The (100) surface of ThCuPO (P4/nmm) (5.8 Å film) was studied in r2SCAN+D4, where its work function equals 3.37 eV.